Crystal & Symmetry & System & Functional & Remark & Result \\
\hline
tetragonal SnPbS2 & No. 123 & - & MACE-MPA-0 (machine-learned potential) & without LO-TO splitting & highest phonon wavenumber at q = 0 (without LO–TO splitting) 126 cm^-1 \\
B2 MgAg & Pm-3m & - & EAM (force field) & - & relative energy E_rel (reference: P3m1 structure) 70.53 meV/atom \\
orthorhombic TaNbHfN3 & No. 38 & - & PBEsol & - & calculated energy gap 0.00 eV \\
MoP2 & C2/m & +3% biaxial strain in the (001) plane & PW91 & - & DOS within ~0.2 eV of E_F 0.330 states/eV per atom \\